{"formula": "Mg₆Pd₂Cu", "sg": "P-3m1", "xc": "DFT-PBEsol", "volume per atom [Å^3/atom]": 17.2}
{"formula": "KAuTe2", "sg": "P4/mbm", "xc": "PET-OMat-S (machine-learned potential)", "lowest Γ-point phonon frequency excluding acoustic modes (imaginary reported as negative) [1/cm]": 15.42, "average lattice thermal conductivity at 300 K [W/(m K)]": 0.879, "κph(300 K) perpendicular to the c axis [W/(m K)]": 0.234, "lattice thermal conductivity κL along c at 300 K [W/(m K)]": 2.168, "isotropic average of the lattice thermal conductivity tensor at 300 K in the absence of isotopic disorder [W/(m K)]": 0.882}